Calculated properties

According to r2SCAN+SOC, Cu10InSn in C2/m (-2.4% biaxial strain in the (010) plane, other dimensions held) has a calculated band gap of 0.00 eV.
At the DFT-r2SCAN level, rhombohedral Hf2B in R-3m shows a volume of 16.2 Å³ per atom.